Computed values

At the scalar-relativistic r2SCAN level, the isolated neutral Li–Tl diatomic system (lowest electronic state found, spin-unrestricted) shows a net number of unpaired spins at a separation of 1.5 Å of 2, a net number of unpaired spins at a separation of 1.6 Å of 2, a net number of unpaired spins at a separation of 1.8 Å of 2, a net number of unpaired spins at a separation of 2 Å of 2, a net number of unpaired spins at a separation of 2.2 Å of 2 and a net number of unpaired spins at a separation of 2.4 Å of 2.
At the PBE0-D3(BJ)//ωB97X-D3(BJ) level, H⁺ fragment ion production via e⁻ + BaH₂ → BaH + H⁺ + 2e⁻ in the gas phase (remark: not checked against measurements) shows a thermochemical threshold at 0 K of 15.96 eV.
According to rev-vdW-DF2, the reaction CHC* + O* → C2* + OH* on Co(0001) (remark: not checked against measurements) has a reaction energy relative to isolated adsorbed species, without coadsorbate interactions of 0.79 eV.
According to r2SCAN ΔSCF on r2SCAN+rVV10 geometries, a C atom (in C5H7CuO2; bonded to 3 H and C; C-C 1.50 Å) of the adsorbed product of the step Cu(acac)2 → Cu(acac)* + acac* on bare Ru(0001) (coverage 0.99 per nm²) (remark: its lab check passed, but had no case like this; the product may have lower forms) has a C 1s core-electron binding energy (CEBE) from EF on a scale anchored to one measured line of 285.01 eV.
At the r2SCAN level, H at the O position (H_{O}) in ferroelectric orthorhombic ZrO₂ (on the 4a site with 3 Zr + 1 O neighbours at a mean 2.23 Å) shows a net atomic charge of H from Bader analysis, defect charge state +1 of -0.65 e and a net atomic charge of H from Bader analysis, defect charge state -1 of -0.70 e.
At the scalar-relativistic r2SCAN level, the isolated neutral Be–Br diatomic system (lowest electronic state found) shows a highest occupied molecular orbital energy at a separation of 0.35 Å of -2.71 eV, a highest occupied molecular orbital energy at a separation of 0.4 Å of -2.40 eV, a highest occupied molecular orbital energy at a separation of 0.45 Å of -2.30 eV, a highest occupied molecular orbital energy at a separation of 0.5 Å of -2.28 eV, a highest occupied molecular orbital energy at a separation of 0.6 Å of -2.31 eV and a highest occupied molecular orbital energy at a separation of 0.7 Å of -2.51 eV.
At the RPBE//r2SCAN+rVV10 level, the reaction F(g) → F(surface) on bare Al(110) following fluorine adsorption, 1.1 × 10¹⁴ cm⁻² F added (0.90 nm² cell) (remark: r2SCAN+rVV10 missed its lab check) shows an average ΔE of reaction over the coverage range from zero to the present coverage of -5.14 eV.
According to rev-vdW-DF2 on r2SCAN+rVV10 geometries, one He atom in Ga₂O₃ in the amorphous state (remark: not checked against measurements; a learned potential made the glass) has a median permeation activation energy EP (5 cells, maximum along the most favorable pathway through the glass, measured from the free gas) of 1.46 eV and a median of ETS − E_min for diffusion over 5 cells (TS: highest point of the easiest path through the glass, min: lowest-energy site) of 1.26 eV.
According to r2SCAN ΔSCF on HSE06 geometries, an O atom (bonded to 1 H at 0.96 Å and 1 Si at 1.60 Å with an angle of 120°; 3.9 Å from the defect's centre; 3.4 Å into the amorphous SiO2 from the interface at the Si face (0001) of 4H-SiC) at interstitial H (charge -1; 4.7 Å into the amorphous SiO2 from the interface at the C face (000-1) of 4H-SiC) in a stack of SiO₂ on the {0001} faces of 4H-SiC (remark: atoms' shifts narrowly missed their lab check; one small model of the interface) has a change in the same atom's O 1s binding energy on introducing the defect of -0.58 eV.
According to r2SCAN, a substitutional Zr dopant (Zr_{Ti}) in alpha-Ti (remark: the same calculation in PBEsol missed its lab check) has a relaxation volume ΔV_rel of 6.1 Å³, a strain derivative of the formation energy under tensile biaxial strain in the (001) plane of -59 meV/% and a dE_f/dε (uniaxial stress ∥ [100], tensile ε > 0) of -18 meV/%.
At the ωB97M-V//ωB97X-D3(BJ) level, gaseous GeF3Br (name: bromotrifluorogermane) shows an ionisation energy (vertical) of 12.25 eV.
At the rev-vdW-DF2 level, V_Se–V_Se (adjacent, opposite faces) in free-standing 1T-ZrSe₂ monolayer (remark: a further charge may be stable) shows an equilibrium charge state at midgap of 1 e.
At the transition-state theory on rev-vdW-DF2//r2SCAN+rVV10 level, methoxo(methyl)bis(methylcyclopentadienyl)hafnium adsorbed on a full inhibitor layer of aniline (bound by aniline + OH* → C6H6N* + H2O; 4.2 per nm²), less one molecule per cell, on amorphous HfO₂ with 6.7 OH/nm² (1.19 nm² cell, gas at 10 Pa) (remark: not checked against measurements; one patch of a glass that a learned potential made; with estimated vibrations) shows a log₁₀ of the equilibrium fractional surface coverage of the undissociated molecule at 250 °C, reactions excluded of -8.8.
According to HSE06 on r2SCAN+rVV10 geometries, Ce-substituted Pca2₁ Hf₀.₅Zr₀.₅O₂, 6.25% of cation sites (clamped to the polar phase's (111) plane at +2% biaxial strain, in its own lowest orientation, one quasi-random Hf15Zr15Ce2O64 cell) (remark: not checked against measurements) has a shift of the highest occupied level from its position in the polar Pca2_1 film, using anion alignment of 0.00 eV and an anion-aligned conduction band edge, with the polar Pca21 film's conduction band edge as zero of 0.00 eV.
According to r2SCAN ΔSCF on HSE06 geometries, an O atom (bonded to 3 Al at 1.74 to 1.93 Å; 3.1 Å from the defect's centre; 1.2 Å into the amorphous Al2O3 from the interface at the N face (000-1) of Al0.25Ga0.75N) at an O vacancy with added 2 F (charge 0; 1.2 Å into the amorphous Al2O3 from the interface at the N face (000-1) of Al0.25Ga0.75N) in a stack of Al2O3 on Al0.25Ga0.75N(0001) (remark: atoms' shifts narrowly missed their lab check; one small model of the interface; the glass has partly ordered) has an oxygen 1s binding energy minus its average over the interior of the amorphous Al₂O₃ lacking the defect of 0.17 eV.
At the harmonic transition-state theory on RPBE//rev-vdW-DF2 level, SiHCl₃* dissociation to SiHCl₂* + Cl* at the (111) surface of rhodium (remark: it probably has a faster way to split) shows a common logarithm of the rate constant of the back reaction in s⁻¹ per site, at 300 °C and unit coverages of -3.4 and a log₁₀ of the surface reaction probability per collision from the gas phase at 300 °C of -14.3.
According to r2SCAN with semicore states, an O atom (bonded to 2 In and 1 Zn at 1.87 to 2.08 Å) in low-density non-crystalline InGaZnO₄ (mass density 5.53 g/cm³) (defect-free, quenched sample 6) (remark: such values missed their lab check; a learned potential made the glass) has a ¹⁷O NMR quadrupolar coupling parameter C_Q of 4.55 MHz.
According to rev-vdW-DF2, the elementary step Mo(NH)(CO)₂* → MoN(CO)₂* + H* on β-Mo₂N(001) (Mo/N termination) (remark: this method missed its lab check) has a reaction barrier measured from the adsorbed reactant of 0.94 eV.
At the r2SCAN+rVV10 level, monoclinic (P21/c) ZrO2 with Mn on 6.25% of the cation sites and compensating vacancies on 3.12% of the O sites (stress-free, one quasi-random Zr30Mn2O62 cell) (remark: not checked against measurements) shows a short lattice constant of the pseudocubic cell of 5.140 Å, a middle pseudocubic lattice parameter of 5.217 Å and a longest pseudocubic axis of 5.300 Å.
According to HSE06 on r2SCAN geometries, an O atom (bonded to 3 In; 3.58 Å from the defect) at an O vacancy (charge 0; the missing O was bonded to 4 In; nearest metals In at 1.8 Å, In at 2.2 Å, In at 2.9 Å, In at 3.0 Å and In at 3.1 Å) in In₂O₃ in the amorphous state (remark: such values missed their lab check; a learned potential made the glass; it may ionize in a larger cell; includes a lasting rearrangement of the glass; the sign means little, as η is near 1) has a ¹⁷O NMR quadrupolar coupling parameter C_Q of 3.40 MHz.
At the rev-vdW-DF2 level, an adsorbed tungsten cluster of 2 atoms on clean α-MoO₃(010) (unreacted with the surface) (remark: the same calculation in r2SCAN+rVV10 missed its lab check; a much lower form may have been missed) shows an energy of the heaped or upright form less the flat-lying form of 3.95 eV.
At the DD-r2SCAN level, the H–H complex (Hᵢ–Hᵢ) in alpha-quartz SiO₂ (P3₂21) (in its lowest form at each charge) (remark: not checked against measurements) shows a P_min (q = 0), lowest principal value of the elastic dipole tensor Pij (P > 0 for expansion) of 1.3 eV, a P2 (q = 0), elastic dipole tensor eigenvalue with P1 ≤ P2 ≤ P3 (positive for expansion) of 4.3 eV and a largest principal value of the elastic dipole tensor in charge state 0 (positive for lattice expansion) of 5.2 eV.
At the LAK ΔSCF on r2SCAN geometries level, an O atom (neighbours Ga at 1.82 Å (which has 4 O), Ga at 1.91 Å (4 O), Ga at 2.06 Å (6 O); 2.67 Å from the defect) at an O vacancy (charge 0; the missing O was bonded to 3 Ga; nearest metals Ga at 1.6 Å, Ga at 1.6 Å, Ga at 2.3 Å, Ga at 3.3 Å and Ga at 3.7 Å) in amorphous Ga-Zn-O with Ga:Zn = 5:1 (remark: not checked against measurements; a learned potential made the glass) shows an O 1s chemical shift in binding energy, referenced to the average of all O sites in the defect-free film of -0.09 eV.
At the detailed balance with unit sticking on optB88-vdW//rev-vdW-DF2 level, SiBr₂ on Si-terminated TiSi(210) (b < c < a setting) (remark: the same calculation in rev-vdW-DF2 missed its lab check on binding energies) shows a log10 of the desorption rate constant in s⁻¹ at 200 °C of -10.3, a log10 of the desorption rate constant in s⁻¹ at 300 °C of -5.6 and a log10 of the desorption rate constant in s⁻¹ at 400 °C of -2.3.